DFT results

## Ti2W2AlC3 (No. 156)
DFT (r2SCAN) results
volume: 11.9 Å³ per atom

## NdGa3 (No. 221), -0.8% biaxial strain in the (001) plane
PET-OMat-S (machine-learned potential) results
volume: 21.2 Å³ per atom

## Pt3SSe3Te2 (No. 156)
PBE+D3(BJ) results
volume: 20.8 Å³ per atom

## PbMnI4 (R-3m)
PBE+D3(BJ) results
volume: 36.5 Å³ per atom